organosilicate glass (SiCOH) with one methyl group to three Si (modelled as Si30C10O55H30), one NH3 molecule, at one cell's bottleneck, centred 2.13 Å from the nearest atom of the undisturbed glass, closest contact H to O 1.85 Å, at the transition state; r²SCAN+rVV10 (remark: the glass is a bond-switching model; what the saddle joins is unconfirmed; a lower path may be missing; the top is approximate, as no saddle converged); sum of the net Bader charges of the molecule's atoms 0.00 e; r_max (longest bond in the molecule) 1.019 angstrom; greatest distance moved by any atom of the glass 0.72 angstrom; deformation energy of the glass 0.18 eV
β-trisilicon tetranitride (P63/m), O interstitial neighboring the O interstitial (O_{i}–O_{i}), charge 0, C1 symmetry, atom: the defect's O with the longer distance to its nearest Si, with 2 Si as neighbours; r²SCAN (remark: further local modes may be missing); angle between two O–Si bonds at the central oxygen atom 135 °
gas-phase reaction WF(OH)5 → W(OH)5 + F; a collision-limit estimate on ωB97M(2)//PBE0-D3(BJ) (remark: not checked against measurements); upper-limit estimate of log10(k∞ / s⁻¹) at T = 200 °C -30.1; upper-limit estimate of log10(k∞ / s⁻¹) at T = 300 °C -21.8; upper-limit estimate of log10(k∞ / s⁻¹) at T = 400 °C -16.0
wurtzite Al0.67Sc0.33N doped with 8.33% Y on the cation sites, (0001) film, equibiaxial strain +1%, one SQS realization (Al28Sc16Y4N48), single polarization domain; r²SCAN+rVV10 (remark: this method missed its lab check); clamped-film piezoelectric coefficient d33,f along the film normal 16.89 pm/V